Calculated properties

When the reaction cyclo[C(CHCH3)CHCHCHCH]* + O* → cyclo[C(CHCH2)CHCHCHCH]* + OH* on Ir(211) is calculated with harmonic transition-state theory on RPBE//rev-vdW-DF2, the base-10 logarithm of the per-site forward rate constant in s⁻¹ at 200 °C and unit coverages is 0.8, the base-10 logarithm of the per-site forward rate constant in s⁻¹ at 300 °C and unit coverages is 3.0, the base-10 logarithm of the per-site forward rate constant in s⁻¹ at 400 °C and unit coverages is 4.5 and the log10(k_rev/s⁻¹) at 300 °C, per site at unit coverages is 1.0. We ran CCSD(T)//ωB97X-D3(BJ) on the dissociation of an isolated IrO2H2 molecule into IrO2H and H⁻ upon capture of a free electron (remark: not checked against measurements; some of this molecule's thresholds have a large triples correction) and found that its thermodynamic threshold (T = 0 K) is 0.95 eV. When the aqueous conversion of [Co(NH2OH)(OH)(H2O)4]⁺ (octahedral, quartet, ligand bound by 1 amine N, protonated at O on N) to [Co(NH2OH)(OH)(H2O)3]⁺ (trigonal bipyramidal, quartet, ligand bound by 1 amine N, protonated at O on N) (balanced by liquid water; ligand, in any protonation state: hydroxylamine) is calculated with ωB97M-V/SMD//B3LYP-D4 with no outer waters (remark: not checked against measurements), the ΔG⦵ at 25 °C is 14.3 kJ/mol. When the reaction Hf(NO3)4 → HfN4O12* (with its ring open) at a full inhibitor layer of butanethiol (bound by BuSH → C4H9S* + ½ H2; 5.7 per nm²) on bare Ru(0001) (1.57 nm² cell, gas at 10 Pa) is calculated with transition-state theory on optB88-vdW//r²SCAN+rVV10 (remark: not checked against measurements; an unconfirmed saddle; the adsorbed precursor is ionized, so this holds only at about one per cell; the inhibitors move aside, over an unknown barrier; with estimated vibrations), the Arrhenius parameter Ea for the rate constant from the adsorbed state at 250 °C is 2.65 eV and the log10 of the first-order rate constant for reaction of the adsorbed species, in s⁻¹, at 250 °C is -13.6. When interstitial Ni in beta-Ga2O3 (C2/m) (in the lowest form on its migration path) is calculated with DFT-PBEsol (remark: a rival form or path lies close; not checked against measurements), the relaxation volume of the defect with charge +1, electron chemical potential at the VBM is 10.6 Å^3 and the V_rel (q = +1, EF = CBM) is 17.9 Å^3. We ran r²SCAN+rVV10 on a free-standing (100) film of 4 cation layers cut from polar orthorhombic (Pca21) Hf0.5Zr0.5O2 (polar axis c, Hf and Zr in alternate planes, with 2 × (O replaced by 2 F) on each face per 26 Å² cell) (remark: not checked against measurements) and found that its σ_surf along the 5.04 Å cell vector (tension-positive convention) is 0.40 N/m, its surface stress ⊥ 5.04 Å cell edge (+ tensile, − compressive) is -0.50 N/m and its surface shear stress magnitude along the 5.04 Å cell vector is 0.75 N/m. When perovskite-phase SrTiO3 with Zr occupying 1 of the Ti sites in 4 formula units ((001) film at -1% biaxial strain, space group P1, pseudocubic axes a ≤ b) is calculated with DFT-PBEsol (remark: the same calculation in PBEsol on the r2SCAN+rVV10 structure missed its lab check; for one orientation of the dopants; its symmetry isn't settled), the optical dielectric constant ε_opt (E ∥ a) is 5.69, the high-frequency relative permittivity ε∞ in the b direction is 5.69 and the optical dielectric constant along the c axis is 5.48. We ran DFT (r2SCAN) on the (100) twin boundary of monoclinic HfO2 and found that its d_min(Hf-Hf) is 3.30 Å, its minimum Hf-O distance is 2.04 Å and its d_min(O-O) is 2.52 Å. We ran r²SCAN-D4//PBE0-D3(BJ) on the gas-phase reaction SnMe2F2 → SnMe2F + F and found that its BDE at 298 K is 501.0 kJ/mol. We ran scalar-relativistic r²SCAN on a two-atom system of uncharged Mo and Pb in free space (lowest electronic state found) and found that its highest occupied orbital eigenvalue εH at 0.4 Å is -3.27 eV, its highest occupied orbital eigenvalue εH at 0.45 Å is -2.97 eV, its highest occupied orbital eigenvalue εH at 0.5 Å is -4.02 eV, its highest occupied orbital eigenvalue εH at 0.6 Å is -5.02 eV, its highest occupied orbital eigenvalue εH at 0.7 Å is -4.80 eV and its highest occupied orbital eigenvalue εH at 0.8 Å is -4.63 eV. When pseudomorphic Pt on Rh(100) is calculated with DFT-PBEsol (remark: the same calculation in r2SCAN+rVV10 missed its lab check on wetting), the wetting energy per atom for monolayer 1 (relative to unstrained bulk metal, negative if wetting is favorable) is -0.38 eV, the layer-resolved formation energy per atom, ML 2, relative to unstrained bulk metal is 0.06 eV, the layer-resolved formation energy per atom, ML 3, relative to unstrained bulk metal is 0.07 eV, the Δγ = (EML/sub − E_sub − N E_bulk)/A is -0.85 J m⁻² and the energy per atom for the first ML to go subsurface, under the outermost substrate layer is 0.41 eV. When a C-for-Te substitution in alpha-GeTe (#160) is calculated with DD-RSH-CAM (remark: a further charge may be stable; this method missed its lab check), the highest stable charge q is 0.00 e and the lowest stable charge state is -2 e.